Computed values

(1 0 0) Ti<sub>3</sub>Zr<sub>2</sub>C<sub>2</sub>N<sub>3</sub> surface (space group No. 12), slab thickness = 9.0 Å; DFT-PBEsol; surface energy per unit area 3.84 J m⁻²
Ga2SSeTe (space group Cm), (010) surface, 7.8 Å film; DFT-PBEsol; surface energy per unit area 0.33 J m⁻²
(1 1 0) InGaAsSb surface (space group No. 99), slab thickness = 10.8 Å; DFT-HSE06 (remark: doubtful: it includes the strain energy of another functional's geometry); surface energy per unit area 0.16 J m⁻²
(1 1 0) GeSiC surface (space group No. 109), slab thickness = 5.9 Å; DFT-r2SCAN; surface energy per unit area 1.86 J m⁻²
(11-20) Ge<sub>3</sub>SeTe<sub>2</sub> surface (space group No. 156), slab thickness = 8.2 Å; LAK (remark: doubtful: it includes the strain energy of another functional's geometry); surface energy per unit area 0.17 J m⁻²
(1 1 0) intermetallic CoPtNi<sub>2</sub> surface (space group No. 99), slab thickness = 3.7 Å; EAM (force field); surface energy per unit area 2.33 J m⁻²
(0 1 0) intermetallic Ni<sub>7</sub>Zn<sub>3</sub> surface (space group No. 12), slab thickness = 3.6 Å; DFT-PBEsol; surface energy per unit area 2.16 J m⁻²
RbAuSe (rubidium gold selenide) (space group No. 63), (1 0 0) facet, slab thickness = 13.5 Å; DFT-HSE06; surface energy per unit area 0.16 J m⁻²
(1 1 0) full-Heusler TiNi<sub>2</sub>Sn surface, slab thickness = 8.5 Å; DFT-PBEsol; surface energy per unit area 1.64 J m⁻²
(0001) intermetallic Pt<sub>2</sub>Ag surface (space group No. 164), slab thickness = 14.0 Å; EAM (force field); surface energy per unit area 2.88 J m⁻²
(10-10) intermetallic WCo surface (space group No. 166), slab thickness = 3.9 Å; EAM (force field); surface energy per unit area 2.38 J m⁻²
(1 0 0) Cd<sub>2</sub>Zn<sub>3</sub>S<sub>3</sub>Se<sub>2</sub> surface (space group No. 44), slab thickness = 6.0 Å; HSEsol+SOC (remark: doubtful: it includes the strain energy of another functional's geometry); surface energy per unit area 0.48 J m⁻²
Cr<sub>3</sub>B<sub>2</sub> (chromium boride) (space group No. 127), (1 0 1) facet, slab thickness = 8.9 Å; DFT (LDA) (remark: doubtful: it includes the strain energy of another functional's geometry); surface energy per unit area 4.25 J m⁻²
(11-20) intermetallic RuCo<sub>2</sub>Ni<sub>2</sub>Al<sub>5</sub> surface (space group No. 8), slab thickness = 6.1 Å; DFT-r2SCAN; surface energy per unit area 2.13 J m⁻²
Ba2SrFeO6 (space group I4/m), (100) surface, 11.8 Å film; DFT-PBEsol; surface energy per unit area 0.89 J m⁻²
(11-20) intermetallic TiTaW surface (space group No. 156), slab thickness = 6.8 Å; SevenNet-0 (machine-learned potential); surface energy per unit area 2.61 J m⁻²
(1 0 0) intermetallic Pt<sub>2</sub>AgZn<sub>2</sub> surface (space group No. 127), slab thickness = 3.7 Å; PET-OMat-S (machine-learned potential); surface energy per unit area 1.30 J m⁻²
(1 1 0) intermetallic VW<sub>3</sub>Cr<sub>4</sub> surface (space group No. 123), slab thickness = 4.2 Å; r2SCAN+rVV10; surface energy per unit area 3.71 J m⁻²
Cs<sub>3</sub>NaTe<sub>4</sub> (cesium sodium telluride) (space group No. 71), (0 1 0) facet, slab thickness = 6.5 Å; MACE-MPA-0 (machine-learned potential); surface energy per unit area 0.21 J m⁻²
(1 0 1) intermetallic MgZr<sub>3</sub>Co<sub>2</sub> surface (space group No. 123), slab thickness = 8.8 Å; EAM (force field); surface energy per unit area 1.81 J m⁻²
(0 1 0) intermetallic Pd<sub>4</sub>CuSn surface (space group No. 12), slab thickness = 8.6 Å; r2SCAN+SOC (remark: doubtful: it includes the strain energy of another functional's geometry); surface energy per unit area 1.53 J m⁻²
(1 1 0) intermetallic Ti<sub>8</sub>Ta surface (space group No. 139), slab thickness = 6.1 Å; optPBE-vdW (remark: doubtful: it includes the strain energy of another functional's geometry); surface energy per unit area 1.68 J m⁻²
(1 0 1) intermetallic HfTi<sub>3</sub>Mn<sub>2</sub> surface (space group No. 123), slab thickness = 5.7 Å; DFT-PBEsol (remark: doubtful); surface energy per unit area 2.33 J m⁻²
(1 1 0) intermetallic Ti<sub>2</sub>WAl surface (space group No. 225), slab thickness = 11.1 Å; HSE12 (remark: doubtful: it includes the strain energy of another functional's geometry); surface energy per unit area 2.52 J m⁻²
SrCuMnTe3 (space group P21/m), (010) surface, 6.2 Å film; DFT-HSE06 (remark: doubtful: it includes the strain energy of another functional's geometry); surface energy per unit area 0.37 J m⁻²
Ta3Ru2Al (space group P4/mmm), (110) surface, 4.2 Å film; r2SCAN+SOC (remark: doubtful: it includes the strain energy of another functional's geometry); surface energy per unit area 2.37 J m⁻²
SrAuP (strontium gold phosphide) (space group No. 194), (11-20) facet, slab thickness = 8.6 Å; LAK (remark: doubtful: it includes the strain energy of another functional's geometry); surface energy per unit area 0.71 J m⁻²
(10-11) intermetallic Y<sub>4</sub>Ir<sub>2</sub>Pd surface (space group No. 166), slab thickness = 12.3 Å; optB88-vdW (remark: doubtful: it includes the strain energy of another functional's geometry); surface energy per unit area 1.50 J m⁻²
(0 0 1) TiNiSi-type LaPdSn surface, slab thickness = 4.0 Å; r2SCAN+SOC (remark: doubtful: it includes the strain energy of another functional's geometry); surface energy per unit area 1.10 J m⁻²
(10-11) RaSb<sub>2</sub>O<sub>6</sub> surface (space group No. 162), slab thickness = 11.0 Å; DFT-r2SCAN (remark: doubtful: the cell isn't fully relaxed); surface energy per unit area 0.83 J m⁻²
(1 1 0) intermetallic Pt<sub>5</sub>Al surface (space group No. 123), slab thickness = 3.9 Å; PET-OMat-S (machine-learned potential); surface energy per unit area 1.72 J m⁻²
TiTe<sub>4</sub> (titanium telluride) (space group No. 124), (1 1 0) facet, slab thickness = 9.1 Å; mBEEF (remark: doubtful: it includes the strain energy of another functional's geometry); surface energy per unit area 0.08 J m⁻²